Formula	Case	Functional	Remark	Shortest Si–O bond length [Å]	Length of the longest silicon–oxygen bond [Å]	d(Si–O_ads) [Å]
amorphous SiO2 with 4.1 Si-CH3 per nm²	surface Si atom (bonded to 3 O, and to O of the adsorbate; 1.5 Å below the adsorbate-free surface's top heavy atom) beside reacted acetone (turned into C4H9O (with CH3 from the slab, on Si)), coverage 0.69 per nm²	r²SCAN+rVV10	one small patch, and a learned potential made the glass; other products may be lower	1.62	1.66	1.62